| crystal | symmetry | system | theory | remark | calculated energy band gap [eV] | measured |
|---|---|---|---|---|---|---|
| ordered Hg₀.₅Zn₀.₅Se | P3m1, #156 | using the HgZnS₂ cell parameters | DFT (LDA) | doubtful: the gap is so narrow that the bands may be crossed or inverted | 0.03 | - |
| MoSTe | R3m, #160 | - | HSE06@PBE | - | 0.89 | - |
| CuAl2-type dimolybdenum boride | - | +2% biaxial (001) strain at constant perpendicular cell length | DFT (PBEsol) | - | 0.00 | unstrained Mo2B (I4/mcm): band gap 0 eV (a metal, no gap) |
| graphite (carbon) | P6₃/mmc, #194 | applied [1-100]–[11-20] shear of +3.38% | vdW-DF-cx | - | 0.00 | unstrained C (graphite, P63/mmc): band gap 0.0 eV (0 K) |